Simulation summary

When the initial uptake of (ethylcyclopentadienyl)(pyrrolyl)ruthenium with no inhibitor on bare Ru(0001) vs. a-TiO2 (4.1 OH/nm²) (precursor at 10 Pa) is calculated with transition-state theory on r²SCAN+rVV10 (no better than guessing on published processes) (remark: this method missed its lab check on sticking probabilities; first steps on ideal surfaces, not a film's selectivity; one patch of a glass that a learned potential made; this approach missed its lab check on selectivity; uptake on Ru(0001) may be too high), the log10 of the uptake rate ratio of Ru(0001) to TiO2 at 350 °C is 0.7.